DFT results

compound; space group; system; method; remark; result
Hf3BN2; Immm; -2.25% biaxial strain in the (001) plane; DFT-r2SCAN; without LO-TO splitting; top optical phonon 709 cm⁻¹
AgNb₅; #65; +3% strain applied along the [100] axis; MACE-MPA-0 (machine-learned potential); -; volume 18.2 Å³ per atom
TiGeO₄; #119; +2.4% (001) biaxial strain, out-of-plane dimension fixed; DFT-r2SCAN; -; hole mass (harmonic mean over directions) 1.940 m_e
AlV₂; #63; -; GAM; -; density of states within about 0.2 eV of the Fermi level 0.936 states/eV per atom
cooperite (PtS); -; -1% strain applied along the [100] axis; GFN1-xTB (tight binding); without LO-TO splitting; top optical phonon 370 cm⁻¹
MgBeO2; Cm; -; DFT-r2SCAN; -; "density 2.951 g/cm³; mean distance to the nearest neighbour 1.731 Å; lattice constant a 10.70 Å; lattice constant b 2.987 Å; lattice constant c 5.264 Å; β of the conventional cell 119.1 °"
GaAl2SbP2; Cm; -; DFT-PBEsol; doubtful; hole mass (harmonic mean over directions) 0.387 m_e
ScCsS₂; #164; -; DFT-PBEsol; -; bulk modulus 50 GPa
Ca2GeI6; R-3m; -; PET-OMAD-S+D3(BJ) (machine-learned potential); -; "elastic constant C44 9.12 GPa; Poisson's ratio (Hill average) 0.276"
Sn₂Hg₂MgSe₅; #160; -; DFT-r2SCAN; doubtful: two programs disagree under PBEsol; lattice constant c 50.37 Å
ordered CuIn₀.₅Ga₀.₅Te₂; #82; at 8 GPa; r²SCAN+SOC; -; volume 25.6 Å³ per atom
Al₅N₂As₃; #44; -; PET-OMat-S (machine-learned potential); -; volume 17.3 Å³ per atom